DFT results

Calculations on monoclinic Li4ZrNbN4 (lithium zirconium niobium nitride) in P2/m, monoclinic with r2SCAN meta-GGA yield a net spin moment of 0.00 μB per atom. With DFT (PBE), we obtain for monoclinic PbS2O7 in C2/c, monoclinic a volumetric mass density of 3.33 g/cm³, a ΔE vs. competing phases of -5 meV/atom and a cohesive energy per atom of 4.40 eV per atom. Calculations on rhombohedral BeWN2 (beryllium tungsten nitride) in R3m, rhombohedral with DFT (PBE) yield an average volume per atom of 9.0 Å³/atom. With r2SCAN meta-GGA, we obtain for cubic U4ON3 in Pm-3m, cubic a volumetric mass density of 14.46 g/cm³ and a N(E_F) of 1.14 per eV per atom.